Computed values

We ran r2SCAN on YCuSeS (space group No. 156) and found that its energy separation between the two highest valence bands is 0.00 eV.